First-principles data

compound	symmetry	functional	result
La2Ni2Al	C2/c	DFT (r2SCAN)	field gradient Vzz (La) 10.6 ×10²¹ V/m²; field gradient's asymmetry (La) 0.66; quadrupole coupling size (La) 52.7 MHz; highest NQR line (La) 10.8 MHz; field gradient Vzz (Ni) 6.94 ×10²¹ V/m²; field gradient's asymmetry (Ni) 0.11
RbCu2IBr2	P21/m	r2SCAN+rVV10	field gradient Vzz (Rb) 1.84 ×10²¹ V/m²; field gradient's asymmetry (Rb) 0.00; quadrupole coupling size (Rb) 5.94 MHz; highest NQR line (Rb) 2.97 MHz; field gradient Vzz (Cu) 2.11 ×10²¹ V/m²; field gradient's asymmetry (Cu) 0.70
Hf4AlC2	No. 63	DFT (r2SCAN)	field gradient Vzz (Al) 1.37 ×10²¹ V/m²; field gradient's asymmetry (Al) 0.16; quadrupole coupling size (Al) 4.84 MHz; highest NQR line (Al) 1.45 MHz; field gradient Vzz (C) -0.39 ×10²¹ V/m²; field gradient's asymmetry (C) 0.94
La2MgSn8	No. 123	DFT (r2SCAN)	field gradient Vzz (La) 2.51 ×10²¹ V/m²; field gradient's asymmetry (La) 0.00; quadrupole coupling size (La) 12.5 MHz; highest NQR line (La) 2.68 MHz; field gradient Vzz (Mg) 0.16 ×10²¹ V/m²; field gradient's asymmetry (Mg) 0.00
RbLaTiO4	No. 129	DFT (r2SCAN)	field gradient Vzz (Rb) 5.16 ×10²¹ V/m²; field gradient's asymmetry (Rb) 0.00; quadrupole coupling size (Rb) 16.7 MHz; highest NQR line (Rb) 8.33 MHz; field gradient Vzz (La) -15.6 ×10²¹ V/m²; field gradient's asymmetry (La) 0.00
RbAlP2S7	C2	r2SCAN+rVV10	field gradient Vzz (Rb) 3.75 ×10²¹ V/m²; field gradient's asymmetry (Rb) 0.46; quadrupole coupling size (Rb) 12.1 MHz; highest NQR line (Rb) 6.25 MHz; field gradient Vzz (Al) -0.72 ×10²¹ V/m²; field gradient's asymmetry (Al) 0.28
MgPt2Cu	Cmmm	DFT (r2SCAN)	field gradient Vzz (Mg) -0.63 ×10²¹ V/m²; field gradient's asymmetry (Mg) 0.01; quadrupole coupling size (Mg) 3.05 MHz; highest NQR line (Mg) 0.914 MHz; field gradient Vzz (Cu) 1.05 ×10²¹ V/m²; field gradient's asymmetry (Cu) 0.10
MoFeGa	P-62m	DFT (r2SCAN)	field gradient Vzz (Mo) -8.36 ×10²¹ V/m²; field gradient's asymmetry (Mo) 0.75; quadrupole coupling size (Mo) 4.45 MHz; highest NQR line (Mo) 1.23 MHz; field gradient Vzz (Ga) 7.43 ×10²¹ V/m²; field gradient's asymmetry (Ga) 0.23